Simulation summary

formula; symmetry; theory; remark; result
cubic FeNiRhCu; F4̄3m; DFT-r2SCAN; -; "elastic constant (C11) 241 GPa; elastic constant (C12) 187 GPa; elastic constant (C44) 127 GPa"
tetragonal SrGa₂Se₄; I422; r²SCAN+rVV10; -; "elastic constant (C11) 54.3 GPa; elastic constant (C12) 24.0 GPa; elastic constant (C13) 19.4 GPa; elastic constant (C33) 102 GPa; elastic constant (C44) 24.3 GPa; elastic constant (C66) 21.3 GPa"
monoclinic Ti₂PdGe₂; C2/m; DFT-r2SCAN; -; "elastic constant (C11) 198 GPa; elastic constant (C12) 137 GPa; elastic constant (C13) 97.5 GPa; elastic constant (C22) 187 GPa; elastic constant (C23) 131 GPa; elastic constant (C33) 219 GPa"
monoclinic Ca₂AgAl; P2₁/m; DFT-r2SCAN; -; "elastic constant (C11) 57.1 GPa; elastic constant (C12) 31.2 GPa; elastic constant (C13) 24.8 GPa; elastic constant (C22) 51.8 GPa; elastic constant (C23) 30.3 GPa; elastic constant (C33) 48.1 GPa"
Ca2NiIrZn; Imm2; DFT-r2SCAN; -; "elastic constant (C44) 27.8 GPa; elastic constant (C55) 50.2 GPa; elastic constant (C66) 35.4 GPa"
alpha-Ni₂P₂O₇; -; r²SCAN+U; -; "elastic constant (C11) 265 GPa; elastic constant (C12) 114 GPa; elastic constant (C13) 87.6 GPa; elastic constant (C22) 225 GPa; elastic constant (C23) 84.2 GPa; elastic constant (C33) 198 GPa"
NaICl4; C2/c; r²SCAN+rVV10; elastically unstable; "elastic constant (C11) 32.4 GPa; elastic constant (C12) 4.8 GPa; elastic constant (C13) 4.9 GPa; elastic constant (C22) 18.4 GPa; elastic constant (C23) 1.3 GPa; elastic constant (C33) 23.8 GPa"
monoclinic Ba₃Mg₂As₄; C2/m; r²SCAN+rVV10; -; "elastic constant (C11) 93.9 GPa; elastic constant (C12) 23.0 GPa; elastic constant (C13) 19.1 GPa; elastic constant (C22) 82.0 GPa; elastic constant (C23) 32.9 GPa; elastic constant (C33) 75.0 GPa"
orthorhombic Mn₂SiSe₄; Pnma; DFT-r2SCAN; -; "elastic constant (C44) 24.0 GPa; elastic constant (C55) 22.0 GPa; elastic constant (C66) 23.9 GPa"
monoclinic Li₂ZnGeS₄; Pc; DFT-r2SCAN; -; "elastic constant (C11) 87.5 GPa; elastic constant (C12) 24.9 GPa; elastic constant (C13) 26.9 GPa; elastic constant (C22) 78.8 GPa; elastic constant (C23) 36.1 GPa; elastic constant (C33) 66.0 GPa"
rhombohedral YNiPd₂Ga₄; R3̄m; DFT-r2SCAN; -; "elastic constant (C11) 203 GPa; elastic constant (C12) 114 GPa; elastic constant (C13) 71.5 GPa; elastic constant (C33) 149 GPa; elastic constant (C44) 37.6 GPa; elastic constant (C14) -26.8 GPa"
YSc2Se3; Immm; DFT-r2SCAN; -; "elastic constant (C11) 130 GPa; elastic constant (C12) 33.0 GPa; elastic constant (C13) 86.2 GPa; elastic constant (C22) 202 GPa; elastic constant (C23) 31.0 GPa; elastic constant (C33) 139 GPa"
hexagonal BaCa₂In₆O₁₂; P6̄; DFT-r2SCAN; -; "elastic constant (C11) 233 GPa; elastic constant (C12) 106 GPa; elastic constant (C13) 94.3 GPa; elastic constant (C33) 297 GPa; elastic constant (C44) 59.5 GPa"
monoclinic ZrNi₆Zn₅; P2/m; DFT-r2SCAN; -; "elastic constant (C11) 269 GPa; elastic constant (C12) 139 GPa; elastic constant (C13) 77.4 GPa; elastic constant (C22) 221 GPa; elastic constant (C23) 127 GPa; elastic constant (C33) 286 GPa"
monoclinic BiZnO₂F; P2₁/m; r²SCAN+rVV10; -; "elastic constant (C11) 41.4 GPa; elastic constant (C12) 23.6 GPa; elastic constant (C13) 33.8 GPa; elastic constant (C22) 151 GPa; elastic constant (C23) 105 GPa; elastic constant (C33) 110 GPa"
orthorhombic Hf₂Zn₂In; Cmmm; DFT-r2SCAN; -; "elastic constant (C44) 74.0 GPa; elastic constant (C55) 92.1 GPa; elastic constant (C66) 86.9 GPa"
triclinic V₄(P₄O₁₃)(PO₄)(P₂O₇); P1̄; r²SCAN+U; -; "elastic constant (C11) 159 GPa; elastic constant (C12) 71.2 GPa; elastic constant (C13) 53.8 GPa; elastic constant (C22) 146 GPa; elastic constant (C23) 62.1 GPa; elastic constant (C33) 180 GPa"
monoclinic SrLaCuRuO₆; Pc; DFT-r2SCAN; elastically unstable; "elastic constant (C44) 74.1 GPa; elastic constant (C55) 72.2 GPa; elastic constant (C66) -32.5 GPa; elastic constant (C15) -10.2 GPa; elastic constant (C25) 5.9 GPa; elastic constant (C35) -0.5 GPa"
monoclinic SrLa₅Sb₆; C2/m; r²SCAN+rVV10; -; "elastic constant (C44) 40.1 GPa; elastic constant (C55) 39.9 GPa; elastic constant (C66) 27.3 GPa; elastic constant (C15) -18.1 GPa; elastic constant (C25) 18.3 GPa; elastic constant (C35) -0.1 GPa"
MnV3O8; Cm; r²SCAN+U; -; "elastic constant (C44) 46.9 GPa; elastic constant (C55) 48.8 GPa; elastic constant (C66) 56.6 GPa; elastic constant (C15) 0.0 GPa; elastic constant (C25) -3.4 GPa; elastic constant (C35) 13.1 GPa"
LuPtAs; P63/mmc; DFT-r2SCAN; -; "elastic constant (C11) 231 GPa; elastic constant (C12) 166 GPa; elastic constant (C13) 70.0 GPa; elastic constant (C33) 152 GPa; elastic constant (C44) 48.4 GPa"
tetragonal Ti₄N₃; I4/mmm; DFT-r2SCAN; -; "elastic constant (C11) 368 GPa; elastic constant (C12) 243 GPa; elastic constant (C13) 140 GPa; elastic constant (C33) 440 GPa; elastic constant (C44) 147 GPa; elastic constant (C66) 90.9 GPa"
monoclinic LaPO₄; P2₁/c; DFT-r2SCAN; -; elastic constant (C46) -12.2 GPa
monoclinic Rh₂IrGa₈; C2/m; DFT-r2SCAN; -; elastic constant (C46) 8.2 GPa
monoclinic CsCrP₂O₇; P2₁/c; r²SCAN+U; -; "elastic constant (C11) 111 GPa; elastic constant (C12) 44.5 GPa; elastic constant (C13) 32.9 GPa; elastic constant (C22) 133 GPa; elastic constant (C23) 25.8 GPa; elastic constant (C33) 169 GPa"
orthorhombic NaVOF₄·H₂O; Pna2₁; DFT-r2SCAN; -; "elastic constant (C44) 11.8 GPa; elastic constant (C55) 11.2 GPa; elastic constant (C66) 10.3 GPa"
triclinic C₁₈H₁₈Cu₃N₁₈Na₂O₆; P1̄; r²SCAN+rVV10; -; "elastic constant (C45) 5.7 GPa; elastic constant (C46) 1.8 GPa; elastic constant (C56) 2.7 GPa"
monoclinic CeY₃S₆; P2₁/m; DFT-r2SCAN; -; "elastic constant (C44) 35.7 GPa; elastic constant (C55) 35.2 GPa; elastic constant (C66) 21.2 GPa; elastic constant (C15) -0.4 GPa; elastic constant (C25) -0.8 GPa; elastic constant (C35) -9.2 GPa"
Sc3Mg; P4/mmm; DFT-r2SCAN; -; "elastic constant (C11) 103 GPa; elastic constant (C12) 12.0 GPa; elastic constant (C13) 47.4 GPa; elastic constant (C33) 56.8 GPa; elastic constant (C44) 55.6 GPa; elastic constant (C66) 25.3 GPa"
Zr2Ni21B6; Fm-3m; DFT-r2SCAN; -; "elastic constant (C11) 360 GPa; elastic constant (C12) 183 GPa; elastic constant (C44) 93.1 GPa"
C17H17FO2; P-1; r²SCAN+rVV10; -; "elastic constant (C45) -0.7 GPa; elastic constant (C46) 0.3 GPa; elastic constant (C56) -0.6 GPa"
cubic AuInSn; F4̄3m; DFT-r2SCAN; -; "elastic constant (C11) 96.6 GPa; elastic constant (C12) 61.1 GPa; elastic constant (C44) 17.4 GPa"